Calculated properties

Ag<sub>2</sub>HgP<sub>8</sub> [P2<sub>1</sub>/c, #14]
functional: r2SCAN
density: 4.97 g/cm³
energy above competing phases: 38 meV/atom
cohesive energy: 3.05 eV/atom

CuPd<sub>3</sub>O<sub>4</sub> [P2/m, #10]
functional: r2SCAN+U
density: 7.84 g/cm³
energy above competing phases: 134 meV/atom
states at Fermi level: 0.12 per eV per atom